Calculated properties

Compound  Space group  Case  Functional  Result
tetragonal Co₂GeO₆Pb  P4mm, No. 99  at the lattice parameters of PbTi₂GeO₆  rev-vdW-DF2  mean distance to the nearest neighbour 1.933 Å; mean distance from the Co site to its first shell of neighbours 1.715 Å
orthorhombic ordered Ba₀.₅Sr₀.₅TiO₃  Cmmm, No. 65  at the lattice parameters of BaSrHf₂O₆  PBE  mean distance to the nearest neighbour 2.254 Å; mean distance from the Ti site to its 6 nearest neighbours 2.086 Å
ordered ReTe₁.₅S₀.₅  -  2D slab  PBEsol  mean distance to the nearest neighbour 2.517 Å; height between the outermost atoms 3.716 Å; lattice constant a 3.224 Å; lattice constant b 6.133 Å; mean distance from the Re site to its 6 nearest neighbours 2.633 Å
rhombohedral Br₂P₂Y₂Zn  R3m, No. 160  at the lattice parameters of Y₂CdP₂Br₂  r²SCAN  mean distance to the nearest neighbour 2.614 Å; mean distance from the Zn site to its first shell of neighbours 2.393 Å
Ga2O3  R-3  +2.4% uniaxial strain along [0001], other dimensions held  PBEsol  mean distance to the nearest neighbour 1.931 Å; shortest distance from O to its first shell of neighbours 1.911 Å; longest distance from O to its first shell of neighbours 2.143 Å
W3Ta5  P2/m  on the lattice of W3Mo5  r²SCAN  mean distance to the nearest neighbour 2.690 Å; mean distance from the Ta site to its 8 nearest neighbours 2.750 Å
monoclinic ordered MoS₀.₅Se₀.₅Te  Cm, No. 8  shear strain of +6.75% between the [100] and [010] directions  rVV10  mean distance to the nearest neighbour 2.565 Å; shortest distance from Te to its first shell of neighbours 2.730 Å; longest distance from Te to its first shell of neighbours 2.772 Å
tetragonal tungsten dioxide  P4₂/mnm, No. 136  at the lattice parameters of HfO₂  PBEsol  mean distance to the nearest neighbour 2.019 Å; mean distance from the W site to its 6 nearest neighbours 2.082 Å
cubic Pb₃Y  Pm3̄m, No. 221  at the lattice parameters of CaPb₃  PBEsol  mean distance to the nearest neighbour 3.435 Å; mean distance from the Y site to its 12 nearest neighbours 3.435 Å
monoclinic HfLa₂O₆Sr  P2₁/c, No. 14  shear strain of +1.2% between the [001] and [010] directions  LDA  mean distance to the nearest neighbour 2.151 Å; shortest distance from Hf to its first shell of neighbours 2.039 Å; longest distance from Hf to its first shell of neighbours 2.093 Å
tetragonal In₂MnSr  P4/nmm, No. 129  at the lattice parameters of SrMnBi₂  PBEsol  mean distance to the nearest neighbour 3.010 Å; mean distance from the In site to its first shell of neighbours 3.203 Å
rhombohedral magnesium germanium nitride  R3m, No. 160  (0001) biaxial strain, ε∥ = +2%, ε⊥ = 0  PBE  mean distance to the nearest neighbour 1.913 Å; shortest distance from Mg to its first shell of neighbours 2.036 Å; longest distance from Mg to its first shell of neighbours 2.182 Å
tetragonal LaNb₂O₈Y  I4̄, No. 82  at the lattice parameters of LaScNb₂O₈  PBE  mean distance to the nearest neighbour 1.949 Å; mean distance from the Y site to its 8 nearest neighbours 2.353 Å
cubic SrTiO3  Pm-3m  +3% biaxial strain in the (001) plane, other dimensions held  PBEsol  mean distance to the nearest neighbour 2.141 Å; shortest distance from Ti to its first shell of neighbours 1.948 Å; longest distance from Ti to its first shell of neighbours 2.006 Å
monoclinic ordered Sn₀.₁₂₅Si₀.₃₇₅Ge₀.₅  Cm, No. 8  (001) biaxial strain, ε∥ = +1.6%, ε⊥ = 0  PBE  mean distance to the nearest neighbour 2.473 Å; shortest distance from Si to its first shell of neighbours 2.427 Å; longest distance from Si to its first shell of neighbours 2.531 Å
zirconium molybdate  -  2D slab, in-plane uniaxial ε = +0.8%, ⊥ shortest lattice translation  PBEsol  mean distance to the nearest neighbour 1.782 Å; height between the outermost atoms 6.904 Å; shortest distance from Mo to its first shell of neighbours 1.685 Å; longest distance from Mo to its first shell of neighbours 1.799 Å; transverse strain in the plane -0.256 %
VPtTe4  P2/m  +4.5% shear strain between [100] and [010]  PBE+D3(BJ)  mean distance to the nearest neighbour 2.686 Å; shortest distance from V to its first shell of neighbours 2.691 Å; longest distance from V to its first shell of neighbours 2.730 Å
tetragonal O₅Rb₂Sn₂  P4/mmm, No. 123  +2.4% axial strain along [100] at fixed cross-section  PBE  mean distance to the nearest neighbour 2.253 Å; shortest distance from Sn to its first shell of neighbours 2.025 Å; longest distance from Sn to its first shell of neighbours 2.097 Å
YHfZr3AlN2  P3m1  on the lattice of ScHfZr3AlN2  PBEsol  mean distance to the nearest neighbour 2.439 Å; mean distance from the Y site to its 12 nearest neighbours 3.276 Å
AsBi₂SbSe₃Te₃  -  2D slab, both in-plane lattice constants changed by -1%  PBEsol  mean distance to the nearest neighbour 2.809 Å; height between the outermost atoms 7.364 Å; shortest distance from Bi to its first shell of neighbours 2.820 Å; longest distance from Bi to its first shell of neighbours 3.234 Å
orthorhombic ordered Ge₀.₂₅Si₀.₇₅O₂  Immm, No. 71  shear strain of +3% between the [010] and [001] directions  PBE  mean distance to the nearest neighbour 1.795 Å; shortest distance from Si to its first shell of neighbours 1.778 Å; longest distance from Si to its first shell of neighbours 1.899 Å
trigonal CN₂Ta₆  P312, No. 149  (101̄0) biaxial strain, ε∥ = +1.6%, ε⊥ = 0  r²SCAN  mean distance to the nearest neighbour 2.181 Å; shortest distance from C to its first shell of neighbours 2.184 Å; longest distance from C to its first shell of neighbours 2.204 Å
trigonal zinc germanium nitride  P3m1, No. 156  at the lattice parameters of ZnSiN₂  PBE  mean distance to the nearest neighbour 1.841 Å; mean distance from the Ge site to its first shell of neighbours 1.757 Å
monoclinic OS₃Tl₂Y₂  Pm, No. 6  (001) biaxial strain, ε∥ = +2%, ε⊥ = 0  PBEsol  mean distance to the nearest neighbour 2.616 Å; shortest distance from Y to its first shell of neighbours 2.179 Å; longest distance from Y to its first shell of neighbours 2.262 Å